DFT results

Task: estimate the r²SCAN result for the (001) Ag2HgGeO4 surface (Fmm2) (outermost layer half a plane of Ag, subsurface 2 O).
Answer: work function 4.4 eV

Task: estimate the HSE06 result for the (11-20) ordered Cd0.8Zn0.2Se surface (R3m) (outermost layer Cd4ZnSe5, subsurface Cd4ZnSe5, from the bulk band edges).
Answer: ionization potential 6.2 eV

Task: estimate the HSE06 result for a vacant Se site in Ag2AlBSe4 (I-4).
Answer: transition level above valence band (+2/0) 0.83 eV, transition level below conduction band (+2/0) 1.54 eV, transition level above valence band (0/-1) 1.74 eV, transition level below conduction band (0/-1) 0.63 eV, transition level above valence band (-1/-2) 2.30 eV and transition level below conduction band (-1/-2) 0.06 eV

Q: What does r²SCAN give for the (110) surface of Zr5BN4 (I4/m) (ending in ZrN over ZrN and ZrB)?
A: The surface energy is 2.0 J/m2.

Q: What does HSE06 give for the (010) Sr6Co(CN2)2N3 surface (P21212) (outermost layer half a plane of N, subsurface C, from the bulk band edges)?
A: The ionization potential is 3.8 eV.

Q: What does HSE06 give for a N antisite on the O site in Si2ON2 (Cmc21)?
A: The zero phonon line (electron capture at charge 0) is 4.46 eV, the relaxation energy (electron capture at charge 0) is 1.09 eV, the mean phonon energy (electron capture at charge 0) is 94 meV, the lower bound on the Huang Rhys factor (electron capture at charge 0) is 11.6, the classical barrier to nonradiative capture (electron capture at charge 0) is 2.60 eV and the emission peak if radiative (electron capture at charge 0) is 3.37 eV.

Q: What does r²SCAN+rVV10 with HSE06 band edges give for Se on Zn's site in HgZnSe2 (Pna21)?
A: The zero phonon line (electron capture at charge +1) is 0.72 eV, the relaxation energy (electron capture at charge +1) is 0.54 eV, the mean phonon energy (electron capture at charge +1) is 16 meV and the classical barrier to nonradiative capture (electron capture at charge +1) is 0.02 eV.

Q: What does HSE06 give for the (100) AgBiF4 surface (P4/mmm) (outermost layer half a plane of BiF2, subsurface AgF2, from the bulk band edges)?
A: The electron affinity is 2.6 eV.